| crystal | symmetry | theory | result |
|---|---|---|---|
| Yb$_6$NpO$_{12}$ | R$\bar{3}$ | r²SCAN+U | sizes of spin moments (with spin-orbit coupling, Yb) 0.84 μB; sizes of spin moments (with spin-orbit coupling, Np) 0.97 μB; net spin moment (with spin-orbit coupling) 6.44 μB per formula unit |
| FrPu2F8 | C2/m | r²SCAN+U | sizes of spin moments (with spin-orbit coupling, Pu) 3.86 μB; net spin moment (with spin-orbit coupling) 8.68 μB per formula unit |